DFT results

Q: What does rev-vdW-DF2 give for the reaction CH2CCHC* → CHCCHC* + H* on Ru(10-11) (remark: not checked against measurements)?
A: The reaction energy (each species adsorbed separately) is -0.37 eV.

Task: estimate the HSE06-D3(BJ)//r2SCAN+rVV10 result for the reaction O-H* + Mo(PhEt)2 → O-Mo(PhEt)(PhEt·H)* (Mo(PhEt)2 = bis(ethylbenzene)molybdenum) at a full inhibitor layer of bis(dimethylamino)dimethylsilane (bound by SiMe2(NMe2)2 + H* → SiC4H12N* + C2H7N; 2.1 per nm²), less one molecule per cell, on amorphous SiO2 with 4.1 OH per nm² (1.45 nm² cell) (remark: not checked against measurements; one patch of a glass that a learned potential made; the reference layer relaxed to a lower form; the slab has a lower form).
Answer: reaction energy (from the separated reactants to the adsorbed products) -0.02 eV

Task: estimate the optB88-vdW//rev-vdW-DF2 result for the reaction Rh(C2H4)2(acac)* → Rh(CH3C(O)CHC(CH2)O)(C2H4)2* + H* on Rh(111) (acac: acetylacetonate) (remark: this method puts whole depositions too far uphill).
Answer: reaction energy (each species adsorbed separately) -0.22 eV

Task: estimate the rev-vdW-DF2//r2SCAN+rVV10 result for the reaction Ru(dmbd)(CO)3 → RuC9H10O3* (in which its C bonds to the surface's N; Ru(dmbd)(CO)3 = tricarbonyl(2,3-dimethylbutadiene)ruthenium) on clean (100)-oriented TiN surface (1.16 nm² cell) (remark: not checked against measurements).
Answer: reaction energy (from the separated reactants to the adsorbed products) -1.03 eV

Q: What does RPBE//rev-vdW-DF2 give for the reaction HCOOH* → COOH* + H* on Mo(110) precovered with 5.3 Br per nm² (1.12 nm² cell) (remark: not checked against measurements; the layer rearranges into a higher form than its reference, and a lower one may exist)?
A: The reaction energy (each species adsorbed separately) is -0.62 eV.

Task: estimate the RPBE//r2SCAN+rVV10 result for the reaction PH3(g) → PH2* + H* (dissociative adsorption; PH2 goes to the Si atom and H to the C atom) at the two atoms of one dimer (bare Si and bare C) on unpassivated, adsorbate-free Si(001) surface, 2×1 (2.36 nm² cell) (remark: not checked against measurements).
Answer: reaction energy (from the separated reactants to the product) -1.91 eV

Task: estimate the r2SCAN+rVV10//rev-vdW-DF2 result for the reaction SiBr2* → SiBr* + Br* on Si-terminated TiSi(210) (axes b < c < a) (remark: not checked against measurements).
Answer: reaction energy (each species adsorbed separately) 0.05 eV

Q: What does r2SCAN+rVV10//rev-vdW-DF2 give for the reaction Zr(cyclo[CCHCHCHCH])* → Zr* + cyclo[CCHCHCHCH]* on Si-terminated ZrSi2(021) (axes c < a < b) (remark: this method puts whole depositions too far uphill)?
A: The reaction energy (each species adsorbed separately) is 1.06 eV.

Q: What does r2SCAN+rVV10//rev-vdW-DF2 give for the reaction CpH* → (Cp)* + H* on Si-terminated NbSi2(10-12) (remark: not checked against measurements)?
A: The reaction energy (each species adsorbed separately) is 0.02 eV.

Task: estimate the optB88-vdW//r2SCAN+rVV10 result for the reaction [C4H9O3P]H* + HfCl4 → [C4H9O3P]HfCl3* + HCl at a full inhibitor layer of butylphosphonic acid (bound by BuPO3H2 + OH* → PC4H10O3* + H2O; 5.4 per nm²) on a-Al2O3 (7.2 OH/nm²) (1.11 nm² cell) (remark: not checked against measurements; a product has no bond to the surface, and might desorb; one patch of a glass that a learned potential made; other bonds change too; the reference layer relaxed to a lower form; the slab has a lower form).
Answer: reaction energy (from the separated reactants to the separated products) 0.23 eV

Q: What does HSE06-D3(BJ)//r2SCAN+rVV10 with a CCSD(T) cluster correction give for the reaction Cl* + H* → HCl(g) (recombinative desorption) at two bonded surface atoms (Si-Cl and Si-H) on H-terminated Si(110) except at the reaction site (1.25 nm² cell) (remark: not checked against measurements)?
A: The reaction energy (to the separated products) is 3.07 eV, the reaction energy (to the adsorbed products, before desorption) is 2.84 eV and the desorption energy of the gaseous product is 0.23 eV.

Q: What does RPBE//rev-vdW-DF2 give for the reaction Al(iPr-amd)(CH3)2* → Al(CH3)2* + iPr-amd* on Cu(111) (iPr-amd: N,N'-diisopropylacetamidinate) (remark: this method puts whole depositions too far uphill)?
A: The reaction energy (each species adsorbed separately) is 1.27 eV.

Task: estimate the rev-vdW-DF2//r2SCAN+rVV10 result for the reaction N-H* + Ru(EtCp)2 → N-Ru(EtCp)* + EtCpH (Ru(EtCp)2 = bis(ethylcyclopentadienyl)ruthenium) at a full inhibitor layer of butanoic acid (bound by nPrCOOH + NH2* → C4H7O2* + NH3; 4.3 per nm²), less one molecule per cell, on amorphous Si3N4 film surface with NH2 and NH site densities of 4.3 and 4.3 nm⁻², respectively (1.16 nm² cell) (remark: not checked against measurements; its edge-sharing tetrahedra may be unusually reactive; one patch of a glass that a learned potential made; the slab has a lower form).
Answer: reaction energy (from the separated reactants to the adsorbed products) 2.16 eV

Q: What does HSE06-D3(BJ)//r2SCAN+rVV10 give for the reaction O-H* + Hf(NMe2)4 → O-Hf(NMe2)3* + HNMe2 (Hf(NMe2)4 = tetrakis(dimethylamido)hafnium) at a full inhibitor layer of 3-hexyne (bound by hexyne + H* → C6H11*; 2.7 per nm²), less one molecule per cell, on a-TiO2 (4.1 OH/nm²) (1.46 nm² cell) (remark: not checked against measurements; one patch of a glass that a learned potential made)?
A: The reaction energy (from the separated reactants to the adsorbed products) is -2.54 eV.

Q: What does r2SCAN+rVV10 give for the reaction [C5H7O2]* + Hf(NMe2)4 → NMe2* + [C5H7O2]Hf(NMe2)3* (Hf(NMe2)4 = tetrakis(dimethylamido)hafnium) at a full inhibitor layer of acetylacetone (enol) (bound by Hacac + OH* → C5H7O2* + H2O; 3.3 per nm²), less one molecule per cell, on amorphous HfO2 with 6.7 OH per nm² (1.19 nm² cell) (remark: not checked against measurements; one patch of a glass that a learned potential made; other bonds change too)?
A: The reaction energy (from the separated reactants to the adsorbed products) is -0.16 eV.

Task: estimate the r2SCAN+rVV10//rev-vdW-DF2 result for SiCl3OCH(CH3)2(ads) → CH3CH(CH3)O(ads) + SiCl3(ads) on C54-phase TiSi2(111) with Si termination (remark: not checked against measurements).
Answer: reaction energy (each species adsorbed separately) -0.29 eV

Q: What does r2SCAN+rVV10//rev-vdW-DF2 give for the reaction cyclo[CH2CH2CHCHCH]* → CpH* + H* on Si-terminated tetragonal MoSi2(112) (remark: not checked against measurements; the surface itself rearranges)?
A: The reaction energy (each species adsorbed separately) is -0.27 eV.

Q: What does RPBE//rev-vdW-DF2 give for CH3N(C)CHCN(CH)CH3* + O* → CH3N(C)CHCN(C)CH3* + OH* on Co(0001) (remark: not checked against measurements)?
A: The reaction energy (each species adsorbed separately) is -0.05 eV.

Q: What does ωB97M-V//r2SCAN+rVV10 give for the reaction NH2* + H* → NH3(g) (recombinative desorption) at two neighbouring top atoms (Ga-NH2 and Ga-H) on otherwise H-covered Al0.25Ga0.75N(0001) (H on three top atoms in four, 1.04 nm² cell) (remark: not checked against measurements; one random arrangement of the alloy; the surface rearranged as it relaxed)?
A: The reaction energy (to the separated products) is 3.15 eV, the reaction energy (to the adsorbed products, before desorption) is 1.16 eV and the desorption energy of the gaseous product is 1.99 eV.

Q: What does r2SCAN+rVV10//rev-vdW-DF2 give for the reaction Si2* → 2 Si* on Si-terminated MnP-type RhSi(011) (axes b < a < c) (remark: not checked against measurements)?
A: The reaction energy (each species adsorbed separately) is -0.50 eV.

Task: estimate the RPBE//rev-vdW-DF2 result for the reaction SiFCH3* → SiCH3* + F* on Ru/Si-terminated CsCl-type RuSi(110) (remark: not checked against measurements).
Answer: reaction energy (each species adsorbed separately) 0.64 eV

Q: What does rev-vdW-DF2//r2SCAN+rVV10 give for the reaction O-H* + HfCl4 → O-HfCl3* + HCl (first ligand exchange) on a-Ta2O5 (4.7 OH/nm²) (1.27 nm² cell) (remark: not checked against measurements; one patch of a glass that a learned potential made; other bonds change too)?
A: The reaction energy (from the separated reactants to the separated products) is -1.30 eV and the desorption energy of the gaseous product is 0.30 eV.

Task: estimate the r2SCAN+rVV10 result for the etch step *NbCl3 + *Cl → NbCl4(g) (the Nb is an adatom, and takes Cl from the terrace) on Nb(110) + 4.9 Cl nm⁻² (terrace) (1.23 nm² cell) (remark: not checked against measurements; the open-shell product is less sure).
Answer: reaction energy (to the separated products) 5.50 eV, desorption energy of the gaseous product 5.12 eV and desorption energy of the gaseous product (from its lowest adsorbed form found) 5.52 eV

Q: What does RPBE//rev-vdW-DF2 give for the reaction Cu(acac)* → Cu(CH3C(O)CHC(CH2)O)* + H* on Al-terminated θ-CuAl2(001) (acac: acetylacetonate) (remark: this method puts whole depositions too far uphill; the surface itself rearranges)?
A: The reaction energy (each species adsorbed separately) is 0.33 eV.

Task: estimate the optB88-vdW//rev-vdW-DF2 result for the elementary step Me-amd_ads + H2O_ads → HMe-amd_ads + OH_ads on the (111) facet of Ni (HMe-amd: N,N'-dimethylacetamidine, Me-amd: N,N'-dimethylacetamidinate) (remark: not checked against measurements).
Answer: reaction energy (each species adsorbed separately) -0.16 eV

Task: estimate the RPBE//rev-vdW-DF2 result for the reaction IrCl(CO)3* → IrCl(CO)2* + CO* on Si-terminated IrSi(011) (axes b < a < c) (remark: this method puts whole depositions too far uphill).
Answer: reaction energy (each species adsorbed separately) -0.65 eV

Task: estimate the rev-vdW-DF2 result for the elementary step CH3OH* → CH2OH* + H* at the Al/Sc-terminated (111) surface of Al3Sc (remark: not checked against measurements).
Answer: reaction energy (each species adsorbed separately) 0.14 eV

Q: What does r2SCAN+rVV10//rev-vdW-DF2 give for the reaction Co(EtCp)* → Co* + (EtCp)* on Al/Co-terminated CoAl(110) (remark: this method puts whole depositions too far uphill; the energy of spin polarization is rev-vdW-DF2's; the program warned about an electronic state; the slab's lower magnetic state isn't used)?
A: The reaction energy (each species adsorbed separately) is 0.94 eV.

Q: What does r2SCAN+rVV10//rev-vdW-DF2 give for the cyclo[CH(SiI2)CHCHCHCH](a) → cyclo[CH(SiI)CHCHCHCH](a) + I(a) step on a TaSi2(10-12) slab with Si termination (remark: not checked against measurements; the surface itself rearranges)?
A: The reaction energy (each species adsorbed separately) is -0.51 eV.

Q: What does rev-vdW-DF2//r2SCAN+rVV10 give for the reaction Mg (adatom) + Al (top layer) → Mg (top layer) + Al (adatom) (an adatom's exchange into the top layer) on unpassivated clean AlAs(110) surface (1.36 nm² cell) (remark: not checked against measurements)?
A: The reaction energy is 0.48 eV and the reaction energy (to the product, at the best site found) is -0.20 eV.

Task: estimate the rev-vdW-DF2 result for the elementary step Si2H6_ads → 2 SiH3_ads at the Si-terminated tetragonal WSi2(112) surface (remark: not checked against measurements).
Answer: reaction energy (each species adsorbed separately) -1.38 eV

Q: What does optB88-vdW//rev-vdW-DF2 give for the elementary step CH2NH2* → CH2NH* + H* at the Al/Ni-terminated (110) surface of NiAl (remark: not checked against measurements)?
A: The reaction energy (each species adsorbed separately) is -0.01 eV.